orthorhombic Ba2Sn (Pnma, #62) by r2SCAN meta-GGA -> energy of formation -0.8 eV/atom
tetragonal AgZn2InTe4 (I-42m, #121), temperature: 300, mass of: Ag, mass: 63.5 by Boltzmann equation in r2SCAN, with Ag's mass set to 63.5 -> share of the lattice thermal conductivity that is tunnelling between modes at 300 K by the Boltzmann equation in r2SCAN, with one element's mass changed 2.00 %, share of the heat-carrying phonons' scattering that is by four-phonon collisions at 300 K by the Boltzmann equation in r2SCAN, with one element's mass changed 23.0 %, free path beyond which half of the heat is carried at 300 K by the Boltzmann equation in r2SCAN, with one element's mass changed 115.3 nm, lattice thermal conductivity along a at 300 K by the Boltzmann equation in r2SCAN, with one element's mass changed 5.13 W/(m K), lattice thermal conductivity along b at 300 K by the Boltzmann equation in r2SCAN, with one element's mass changed 5.13 W/(m K), lattice thermal conductivity along c at 300 K by the Boltzmann equation in r2SCAN, with one element's mass changed 4.86 W/(m K)
orthorhombic ZrIr (Cmcm, #63) by r2SCAN meta-GGA -> energy of formation -1.0 eV/atom
trigonal SrMg2O3 (P-3m1, #164) by r2SCAN meta-GGA -> volume 12 Å³/atom
α-strontium monoaluminate by DD-r2SCANH with spin-orbit coupling -> excess of the least direct gap over the band gap by DD-r2SCANH 0.09 eV
rhombohedral scandium sulphate (Sc2(SO4)3) (R-3, #148) by HSE06 hybrid DFT -> theoretical least direct gap 6.71 eV
monoclinic Sc2OSe2 (C2/m, #12) by r2SCAN meta-GGA -> lattice thermal conductivity in its best direction at 300 K by the Boltzmann equation in r2SCAN 10.74 W/(m K)
cubic Y3GaN (Pm-3m, #221) by r2SCAN meta-GGA -> width of the clear window above the lowest plasmon 0.34 eV, width of the hyperbolic range of photon energy 0.00 eV, chroma C* 5, lightness L* 78, redness a* 5, yellowness b* 2